Computed values

* amorphous In-Ga oxide (In:Ga = 1:2), O vacancy (charge +1; the missing O was bonded to 1 In and 2 Ga; nearest metals Ga at 1.7 Å, In at 1.9 Å, Ga at 2.3 Å, In at 2.7 Å and Ga at 3.5 Å): LAK on r2SCAN geometries (remark: not checked against measurements; a learned potential made the glass; this form is never the stable one in HSE06) rms width of the whole ESR spectrum from In, Ga and H hyperfine coupling 134.6 mT, root-mean-square width of the entire electron spin resonance spectrum arising from indium, gallium and hydrogen hyperfine interactions (neglecting the nucleus that broadens it most) 68.2 mT, normalized participation ratio of the spin density (~180-atom cell) 0.035
* reduced-density amorphous InGaZnO<sub>4</sub> (ρ = 5.24 g cm⁻³), O vacancy (charge +1; the missing O was bonded to 1 In and 2 Zn; nearest metals Zn at 2.1 Å, Zn at 2.2 Å, In at 2.2 Å, Zn at 3.5 Å and In at 5.0 Å): r2SCAN (remark: not checked against measurements; a learned potential made the glass; this form is never the stable one in HSE06) rms width of the whole ESR spectrum from In, Ga and H hyperfine coupling 400.0 mT, root-mean-square width of the entire electron spin resonance spectrum arising from indium, gallium and hydrogen hyperfine interactions (neglecting the nucleus that broadens it most) 37.5 mT, normalized participation ratio of the spin density (~170-atom cell) 0.045
* a-InZnO (In:Zn = 5:1), O vacancy (charge +1): LAK on r2SCAN geometries (remark: not checked against measurements; a learned potential made the glass; such forms are almost never the stable ones; most sites may ionize in a larger cell) rms width of the whole ESR spectrum from In, Ga and H hyperfine splittings (mean of 10 sites) 307.8 mT, rms width of the whole ESR spectrum from In, Ga and H hyperfine splittings (smallest of 10 sites) 170.8 mT, greatest overall electron spin resonance rms line width due to In, Ga and H hyperfine structure among 10 sites 437.7 mT, site-to-site variability (1σ) of the overall EPR envelope width, taken as a standard deviation, from In, Ga and H hyperfine structure (10 sites) 95.3 mT
* a-InGaO (In:Ga = 1:5), O vacancy holding one H (charge 0; as H on metal; the missing O was bonded to 3 Ga; nearest metals Ga at 1.8 Å, Ga at 2.1 Å, Ga at 2.3 Å, Ga at 3.2 Å and Ga at 3.3 Å): HSE06 on r2SCAN geometries (remark: not checked against measurements; a learned potential made the glass; it may ionize in a larger cell; this form is never the stable one in HSE06) rms width of the whole ESR spectrum from In, Ga and H hyperfine coupling 309.8 mT, root-mean-square width of the entire electron spin resonance spectrum arising from indium, gallium and hydrogen hyperfine interactions (neglecting the nucleus that broadens it most) 28.7 mT, normalized participation ratio of the spin density (~180-atom cell) 0.037
* amorphous-phase Ga<sub>2</sub>O<sub>3</sub>, O vacancy holding one H (charge 0; as H on metal; the missing O was bonded to 3 Ga; nearest metals Ga at 1.8 Å, Ga at 1.9 Å, Ga at 2.1 Å, Ga at 3.1 Å and Ga at 3.3 Å): HSE06 on r2SCAN geometries (remark: not checked against measurements; a learned potential made the glass; this form is never the stable one in HSE06) rms width of the whole ESR spectrum from In, Ga and H hyperfine coupling 106.7 mT, root-mean-square width of the entire electron spin resonance spectrum arising from indium, gallium and hydrogen hyperfine interactions (neglecting the nucleus that broadens it most) 47.7 mT, normalized participation ratio of the spin density (~180-atom cell) 0.039
* amorphous indium gallium zinc oxide with an atomic ratio of In:Ga:Zn = 3:1:1, O vacancy (charge +1; the missing O was bonded to 1 In and 3 Zn; nearest metals In at 2.1 Å, Zn at 2.2 Å, Zn at 2.5 Å, Zn at 2.7 Å and Zn at 3.3 Å): LAK on r2SCAN geometries (remark: not checked against measurements; a learned potential made the glass; it may ionize in a larger cell; this form is never the stable one in HSE06) rms width of the whole ESR spectrum from In, Ga and H hyperfine coupling 418.9 mT, root-mean-square width of the entire electron spin resonance spectrum arising from indium, gallium and hydrogen hyperfine interactions (neglecting the nucleus that broadens it most) 38.9 mT, normalized participation ratio of the spin density (~170-atom cell) 0.059
* amorphous In-Ga-Zn oxide (In:Ga:Zn = 1:1:2), interstitial H (charge 0; as H on metal; nearest metals Zn at 1.7 Å, Zn at 2.0 Å, Ga at 2.6 Å, Ga at 3.3 Å and In at 3.3 Å): r2SCAN (remark: not checked against measurements; a learned potential made the glass; the structure isn't a minimum in HSE06; this form is never the stable one in HSE06) rms width of the whole ESR spectrum from In, Ga and H hyperfine coupling 16.5 mT, root-mean-square width of the entire electron spin resonance spectrum arising from indium, gallium and hydrogen hyperfine interactions (neglecting the nucleus that broadens it most) 9.5 mT, normalized participation ratio of the spin density (~160-atom cell) 0.032
* a-GaZnO (Ga:Zn = 1:1), O vacancy holding one H (charge 0; as H on metal; the missing O was bonded to 2 Ga and 1 Zn; nearest metals Ga at 1.9 Å, Ga at 1.9 Å, Zn at 2.0 Å, Ga at 3.6 Å and Ga at 3.6 Å): LAK on r2SCAN geometries (remark: not checked against measurements; a learned potential made the glass; it may ionize in a larger cell; this form is never the stable one in HSE06) rms width of the whole ESR spectrum from In, Ga and H hyperfine coupling 148.9 mT, root-mean-square width of the entire electron spin resonance spectrum arising from indium, gallium and hydrogen hyperfine interactions (neglecting the nucleus that broadens it most) 22.0 mT, normalized participation ratio of the spin density (~160-atom cell) 0.028
* amorphous In-Ga-Zn oxide (In:Ga:Zn = 4:2:3), O vacancy (charge +1): r2SCAN (remark: not checked against measurements; a learned potential made the glass; such forms are almost never the stable ones; most sites may ionize in a larger cell) rms width of the whole ESR spectrum from In, Ga and H hyperfine splittings (mean of 18 sites) 206.1 mT, rms width of the whole ESR spectrum from In, Ga and H hyperfine splittings (smallest of 18 sites) 51.8 mT, greatest overall electron spin resonance rms line width due to In, Ga and H hyperfine structure among 18 sites 567.7 mT, site-to-site variability (1σ) of the overall EPR envelope width, taken as a standard deviation, from In, Ga and H hyperfine structure (18 sites) 136.3 mT
* amorphous In-Zn oxide (In:Zn = 1:5), O vacancy (charge +1; the missing O was bonded to 1 In and 4 Zn; nearest metals Zn at 2.0 Å, Zn at 2.0 Å, Zn at 2.0 Å, In at 2.5 Å and Zn at 2.7 Å): r2SCAN (remark: not checked against measurements; a learned potential made the glass; it may ionize in a larger cell; this form is never the stable one in HSE06) rms width of the whole ESR spectrum from In, Ga and H hyperfine coupling 16.4 mT, root-mean-square width of the entire electron spin resonance spectrum arising from indium, gallium and hydrogen hyperfine interactions (neglecting the nucleus that broadens it most) 10.7 mT, normalized participation ratio of the spin density (~150-atom cell) 0.106
* a-InGaO (In:Ga = 1:1), O vacancy (charge +1; the missing O was bonded to 2 In and 1 Ga; nearest metals In at 2.1 Å, In at 2.3 Å, Ga at 3.3 Å, In at 3.4 Å and In at 3.6 Å): HSE06 on r2SCAN geometries (remark: not checked against measurements; a learned potential made the glass; it may ionize in a larger cell; this form is never the stable one in HSE06) rms width of the whole ESR spectrum from In, Ga and H hyperfine coupling 522.0 mT, root-mean-square width of the entire electron spin resonance spectrum arising from indium, gallium and hydrogen hyperfine interactions (neglecting the nucleus that broadens it most) 58.6 mT, normalized participation ratio of the spin density (~180-atom cell) 0.031
* amorphous indium gallium zinc oxide with an atomic ratio of In:Ga:Zn = 1:3:6, O vacancy (charge +1; the missing O was bonded to 4 Zn; nearest metals Zn at 1.8 Å, Zn at 2.1 Å, Zn at 2.7 Å, Zn at 2.8 Å and Ga at 3.5 Å): r2SCAN (remark: not checked against measurements; a learned potential made the glass; this form is never the stable one in HSE06) rms width of the whole ESR spectrum from In, Ga and H hyperfine coupling 13.4 mT, root-mean-square width of the entire electron spin resonance spectrum arising from indium, gallium and hydrogen hyperfine interactions (neglecting the nucleus that broadens it most) 6.0 mT, normalized participation ratio of the spin density (~150-atom cell) 0.052
* a-GaZnO (Ga:Zn = 1:5), O vacancy (charge +1; the missing O was bonded to 1 Ga and 2 Zn; nearest metals Ga at 1.8 Å, Zn at 1.9 Å, Zn at 2.6 Å, Zn at 2.8 Å and Zn at 2.9 Å): r2SCAN (remark: not checked against measurements; a learned potential made the glass; this form is never the stable one in HSE06) rms width of the whole ESR spectrum from In, Ga and H hyperfine coupling 67.8 mT, root-mean-square width of the entire electron spin resonance spectrum arising from indium, gallium and hydrogen hyperfine interactions (neglecting the nucleus that broadens it most) 0.9 mT, normalized participation ratio of the spin density (~150-atom cell) 0.047
* amorphous indium gallium zinc oxide with an atomic ratio of In:Ga:Zn = 5:1:3, O vacancy (charge +1; the missing O was bonded to 4 In; nearest metals In at 2.0 Å, In at 2.3 Å, In at 2.4 Å, In at 2.6 Å and In at 3.7 Å): r2SCAN (remark: not checked against measurements; a learned potential made the glass; it may ionize in a larger cell; this form is never the stable one in HSE06) rms width of the whole ESR spectrum from In, Ga and H hyperfine coupling 350.4 mT, root-mean-square width of the entire electron spin resonance spectrum arising from indium, gallium and hydrogen hyperfine interactions (neglecting the nucleus that broadens it most) 24.7 mT, normalized participation ratio of the spin density (~170-atom cell) 0.044
* amorphous indium gallium zinc oxide with an atomic ratio of In:Ga:Zn = 1:2:1, interstitial H (charge 0; as H on metal; nearest metals Zn at 1.9 Å, Ga at 2.7 Å, Ga at 3.0 Å, Ga at 3.2 Å and Zn at 3.4 Å): HSE06 on r2SCAN geometries (remark: not checked against measurements; a learned potential made the glass; the structure isn't a minimum in HSE06; this form is never the stable one in HSE06) rms width of the whole ESR spectrum from In, Ga and H hyperfine coupling 21.4 mT, root-mean-square width of the entire electron spin resonance spectrum arising from indium, gallium and hydrogen hyperfine interactions (neglecting the nucleus that broadens it most) 1.8 mT, normalized participation ratio of the spin density (~170-atom cell) 0.016
* amorphous indium gallium zinc oxide with an atomic ratio of In:Ga:Zn = 2:3:1, O vacancy (charge +1; the missing O was bonded to 3 In; nearest metals In at 1.7 Å, In at 2.2 Å, In at 2.3 Å, Ga at 3.1 Å and Zn at 3.4 Å): r2SCAN (remark: not checked against measurements; a learned potential made the glass; this form is never the stable one in HSE06) rms width of the whole ESR spectrum from In, Ga and H hyperfine coupling 295.8 mT, root-mean-square width of the entire electron spin resonance spectrum arising from indium, gallium and hydrogen hyperfine interactions (neglecting the nucleus that broadens it most) 54.1 mT, normalized participation ratio of the spin density (~170-atom cell) 0.048
* a-GaZnO (Ga:Zn = 2:1), O vacancy (charge +1; the missing O was bonded to 3 Ga; nearest metals Ga at 1.5 Å, Ga at 2.2 Å, Ga at 2.6 Å, Zn at 3.3 Å and Ga at 3.3 Å): LAK on r2SCAN geometries (remark: not checked against measurements; a learned potential made the glass; this form is never the stable one in HSE06) rms width of the whole ESR spectrum from In, Ga and H hyperfine coupling 70.8 mT, root-mean-square width of the entire electron spin resonance spectrum arising from indium, gallium and hydrogen hyperfine interactions (neglecting the nucleus that broadens it most) 33.7 mT, normalized participation ratio of the spin density (~170-atom cell) 0.047
* amorphous In-Ga-Zn oxide (In:Ga:Zn = 2:1:2), O vacancy (charge +1; the missing O was bonded to 1 In, 1 Ga and 1 Zn; nearest metals Zn at 1.8 Å, In at 1.9 Å, Ga at 2.4 Å, Zn at 3.0 Å and In at 3.3 Å): HSE06 on r2SCAN geometries (remark: not checked against measurements; a learned potential made the glass; this form is never the stable one in HSE06) rms width of the whole ESR spectrum from In, Ga and H hyperfine coupling 103.1 mT, root-mean-square width of the entire electron spin resonance spectrum arising from indium, gallium and hydrogen hyperfine interactions (neglecting the nucleus that broadens it most) 11.2 mT, normalized participation ratio of the spin density (~160-atom cell) 0.050
* amorphous In-Zn oxide (In:Zn = 1:3), interstitial H (charge 0; as H on metal; nearest metals Zn at 1.8 Å, Zn at 1.8 Å, Zn at 2.4 Å, Zn at 3.0 Å and Zn at 3.1 Å): LAK on r2SCAN geometries (remark: not checked against measurements; a learned potential made the glass; the structure isn't a minimum in HSE06; this form is never the stable one in HSE06) rms width of the whole ESR spectrum from In, Ga and H hyperfine coupling 13.1 mT, root-mean-square width of the entire electron spin resonance spectrum arising from indium, gallium and hydrogen hyperfine interactions (neglecting the nucleus that broadens it most) 5.3 mT, normalized participation ratio of the spin density (~150-atom cell) 0.058
* amorphous indium gallium zinc oxide with an atomic ratio of In:Ga:Zn = 10:1:1, O vacancy (charge +1; the missing O was bonded to 4 In; nearest metals In at 2.2 Å, In at 2.3 Å, In at 2.4 Å and In at 2.7 Å): HSE06 on r2SCAN geometries (remark: not checked against measurements; a learned potential made the glass; it may ionize in a larger cell; this form is never the stable one in HSE06) rms width of the whole ESR spectrum from In, Ga and H hyperfine coupling 238.4 mT, root-mean-square width of the entire electron spin resonance spectrum arising from indium, gallium and hydrogen hyperfine interactions (neglecting the nucleus that broadens it most) 87.5 mT, normalized participation ratio of the spin density (~180-atom cell) 0.092
* amorphous indium gallium zinc oxide with an atomic ratio of In:Ga:Zn = 1:3:2, O vacancy (charge +1; the missing O was bonded to 3 In and 1 Ga; nearest metals Ga at 1.8 Å, In at 2.4 Å, In at 2.5 Å, In at 2.6 Å and Zn at 3.0 Å): LAK on r2SCAN geometries (remark: not checked against measurements; a learned potential made the glass; this form is never the stable one in HSE06) rms width of the whole ESR spectrum from In, Ga and H hyperfine coupling 86.1 mT, root-mean-square width of the entire electron spin resonance spectrum arising from indium, gallium and hydrogen hyperfine interactions (neglecting the nucleus that broadens it most) 23.0 mT, normalized participation ratio of the spin density (~170-atom cell) 0.041
* amorphous In-Ga-Zn oxide (In:Ga:Zn = 1:4:1), O vacancy (charge +1; the missing O was bonded to 3 Ga; nearest metals Ga at 1.7 Å, Ga at 2.0 Å, Ga at 2.1 Å, Ga at 2.8 Å and Ga at 3.4 Å): r2SCAN (remark: not checked against measurements; a learned potential made the glass; this form is never the stable one in HSE06) rms width of the whole ESR spectrum from In, Ga and H hyperfine coupling 82.3 mT, root-mean-square width of the entire electron spin resonance spectrum arising from indium, gallium and hydrogen hyperfine interactions (neglecting the nucleus that broadens it most) 21.4 mT, normalized participation ratio of the spin density (~170-atom cell) 0.035
* amorphous indium gallium zinc oxide with an atomic ratio of In:Ga:Zn = 5:1:6, O vacancy (charge +1; the missing O was bonded to 1 In, 1 Ga and 1 Zn; nearest metals Ga at 1.8 Å, Zn at 2.1 Å, In at 2.4 Å, Zn at 3.3 Å and Zn at 3.8 Å): LAK on r2SCAN geometries (remark: not checked against measurements; a learned potential made the glass; it may ionize in a larger cell; this form is never the stable one in HSE06) rms width of the whole ESR spectrum from In, Ga and H hyperfine coupling 97.3 mT, root-mean-square width of the entire electron spin resonance spectrum arising from indium, gallium and hydrogen hyperfine interactions (neglecting the nucleus that broadens it most) 7.4 mT, normalized participation ratio of the spin density (~160-atom cell) 0.038
* a-InZnO (In:Zn = 1:2), interstitial H (charge 0; with a neutral H atom or a hole on O): r2SCAN (remark: not checked against measurements; a learned potential made the glass; such forms are almost never the stable ones; some sites aren't minima in HSE06; most sites ionize in HSE06) rms width of the whole ESR spectrum from In, Ga and H hyperfine splittings (mean of 12 sites) 17.9 mT, rms width of the whole ESR spectrum from In, Ga and H hyperfine splittings (smallest of 12 sites) 10.3 mT, greatest overall electron spin resonance rms line width due to In, Ga and H hyperfine structure among 12 sites 26.1 mT, site-to-site variability (1σ) of the overall EPR envelope width, taken as a standard deviation, from In, Ga and H hyperfine structure (12 sites) 5.2 mT
* a-InGaO (In:Ga = 2:1), O vacancy (charge +1; the missing O was bonded to 2 In and 2 Ga; nearest metals Ga at 1.8 Å, Ga at 1.9 Å, In at 2.6 Å, In at 2.9 Å and Ga at 3.4 Å): HSE06 on r2SCAN geometries (remark: not checked against measurements; a learned potential made the glass; this form is never the stable one in HSE06) rms width of the whole ESR spectrum from In, Ga and H hyperfine coupling 65.9 mT, root-mean-square width of the entire electron spin resonance spectrum arising from indium, gallium and hydrogen hyperfine interactions (neglecting the nucleus that broadens it most) 15.8 mT, normalized participation ratio of the spin density (~180-atom cell) 0.038
* amorphous Ga-Zn oxide (Ga:Zn = 5:1), O vacancy (charge +1; the missing O was bonded to 3 Ga and 1 Zn; nearest metals Ga at 1.6 Å, Ga at 1.9 Å, Zn at 2.6 Å, Ga at 2.8 Å and Ga at 3.6 Å): LAK on r2SCAN geometries (remark: not checked against measurements; a learned potential made the glass; this form is never the stable one in HSE06) rms width of the whole ESR spectrum from In, Ga and H hyperfine coupling 48.1 mT, root-mean-square width of the entire electron spin resonance spectrum arising from indium, gallium and hydrogen hyperfine interactions (neglecting the nucleus that broadens it most) 26.3 mT, normalized participation ratio of the spin density (~170-atom cell) 0.045
* amorphous indium gallium zinc oxide with an atomic ratio of In:Ga:Zn = 2:1:1, O vacancy (charge +1; the missing O was bonded to 1 In, 1 Ga and 1 Zn; nearest metals Ga at 1.8 Å, In at 2.3 Å, Zn at 2.6 Å, Ga at 3.4 Å and Zn at 3.5 Å): r2SCAN (remark: not checked against measurements; a learned potential made the glass; it may ionize in a larger cell; this form is never the stable one in HSE06) rms width of the whole ESR spectrum from In, Ga and H hyperfine coupling 89.4 mT, root-mean-square width of the entire electron spin resonance spectrum arising from indium, gallium and hydrogen hyperfine interactions (neglecting the nucleus that broadens it most) 53.0 mT, normalized participation ratio of the spin density (~170-atom cell) 0.045
* a-InZnO (In:Zn = 1:1), interstitial H (charge 0; as H on metal; nearest metals Zn at 1.7 Å, Zn at 1.8 Å, In at 2.4 Å, Zn at 3.2 Å and In at 3.3 Å): HSE06 on r2SCAN geometries (remark: not checked against measurements; a learned potential made the glass; the structure isn't a minimum in HSE06; this form is never the stable one in HSE06) rms width of the whole ESR spectrum from In, Ga and H hyperfine coupling 15.2 mT, root-mean-square width of the entire electron spin resonance spectrum arising from indium, gallium and hydrogen hyperfine interactions (neglecting the nucleus that broadens it most) 10.5 mT, normalized participation ratio of the spin density (~160-atom cell) 0.048
* amorphous indium gallium zinc oxide with an atomic ratio of In:Ga:Zn = 3:2:1, O vacancy (charge +1; the missing O was bonded to 1 In, 2 Ga and 1 Zn; nearest metals In at 2.0 Å, Ga at 2.0 Å, Zn at 2.5 Å, Ga at 2.5 Å and Ga at 3.5 Å): HSE06 on r2SCAN geometries (remark: not checked against measurements; a learned potential made the glass; this form is never the stable one in HSE06) rms width of the whole ESR spectrum from In, Ga and H hyperfine coupling 184.3 mT, root-mean-square width of the entire electron spin resonance spectrum arising from indium, gallium and hydrogen hyperfine interactions (neglecting the nucleus that broadens it most) 26.0 mT, normalized participation ratio of the spin density (~170-atom cell) 0.044